Computed values

compound, symmetry, method, remark, magnetization M [μB per atom]
InNbO4, P2/c, r2SCAN+rVV10, -, 0.00
PdSn, P63/mmc, r²SCAN, -, 0.00
tetragonal ZnHgSi2P4, "I-4, #82", r²SCAN, -, 0.00
rhombohedral Ag4Pt, "R-3m, #166", r²SCAN, -, 0.00
tetragonal CdHf, "P4/nmm, #129", r2SCAN+rVV10, -, 0.00
orthorhombic Sn3Fe2Mn, "Cmmm, #65", r²SCAN, -, 1.26
Th3OsPt2, Pnma, r²SCAN, -, 0.00
orthorhombic TbNiSO7H3, "Pnma, #62", r2SCAN+U, 4f moments left out, 0.00
orthorhombic SnZrTe4, "Cmc2_1, #36", HSE06+D3, -, 0.00
trigonal Gd2SiI2, "P-3m1, #164", r²SCAN, -, 0.00
hexagonal ZnAgZr, "P6_3/mmc, #194", r²SCAN, -, 0.00
rhombohedral AlNiCo3Ge3, "R3, #146", r²SCAN, -, 0.00
orthorhombic Au2O7Se2, "Pba2, #32", HSE06+D3, -, 0.00
Pr2HgO2, I4/mmm, r²SCAN, 4f moments left out, 0.00
rhombohedral Sc2GeI2, "R-3m, #166", r2SCAN+D4, -, 0.00
BaZnSi, P63/mmc, r²SCAN, -, 0.00
Ti3Mn, Fm-3m, optB86b-vdW, the magnetic order is undecided, 0.40
monoclinic SnPtO4, "P2/m, #10", r²SCAN, -, 0.00
pilsenite (Bi4Te3), R-3m, r2SCAN+D4, -, 0.00
rhombohedral Mo2Ra3O9, "R-3c, #167", r²SCAN, -, 0.00
trigonal RuBaTeO6, "P312, #149", r²SCAN, the magnetic order is undecided, 0.00
Ca2In2SeS4, P-3m1, rev-vdW-DF2, -, 0.00
orthorhombic scandium(III) selenide, "Pnma, #62", r2SCAN+rVV10, -, 0.00
tetragonal Al2Au2Ce, "P4/nmm, #129", r²SCAN, -, 0.00
monoclinic MoLa2LiO6, "P2_1/c, #14", r2SCAN+U, -, 0.10
tetragonal VHf5Si4, "P4/m, #83", r²SCAN, -, 0.00
monoclinic LiLaC2N4, "P2_1/m, #11", r²SCAN, -, 0.00
tetragonal Sn2Ag2Sr, "I4/mmm, #139", r²SCAN, -, 0.00
rhombohedral TiSnB2O6, "R-3, #148", HSE06, -, 0.00
orthorhombic InNaK2Sb2, "Cmce, #64", r²SCAN, -, 0.00
Ba5La3Te8, R-3m, r2SCAN+rVV10, -, 0.00
cubic AgPd4Pr, "F-43m, #216", r²SCAN, 4f moments left out, 0.00